Simulation summary

The reaction [C4H10O3P]H* + HfCp(NMe2)3 → [C4H10O3P]Hf(C5H5)(NMe2)2* + HNMe2 (HfCp(NMe2)3 = (cyclopentadienyl)tris(dimethylamido)hafnium) at a full inhibitor layer of butylphosphonic acid (bound by BuPO3H2 + OH* → PC4H10O3* + H2O; 3.3 per nm²) on a-HfO2 with an OH site density of 6.7 sites/nm² (10 Pa gas pressure, 1.19 nm² cell) was studied in transition-state theory on r2SCAN+rVV10 (remark: not checked against measurements; from a constrained structure, not a true saddle; one patch of a glass that a learned potential made; the top may be a constrained point on the way into the layer; with estimated vibrations), where its log10 of the net rate per site in s⁻¹, ignoring competing reactions (150 °C) equals 0.7, its log10 of the net rate per site in s⁻¹, ignoring competing reactions (250 °C) equals -0.8 and its log10 of the net rate per site in s⁻¹, ignoring competing reactions (350 °C) equals -1.8.